| compound | case | theory | remark | ¹⁷O quadrupole coupling constant (C_Q) [MHz] | asymmetry ηQ of the quadrupole coupling tensor |
|---|---|---|---|---|---|
| glassy InGaZnO₄ | O atom (bonded to 1 In, 1 Ga and 1 Zn; 3.45 Å from the defect) at an O vacancy (charge +2; the missing O was bonded to 1 In and 3 Zn; nearest metals Zn at 2.0 Å, Zn at 2.1 Å, In at 2.3 Å, Zn at 2.6 Å and In at 3.2 Å) | DFT-r2SCAN | such values missed their lab check; a learned potential made the glass; the sign means little, as η is near 1 | -2.78 | 0.99 |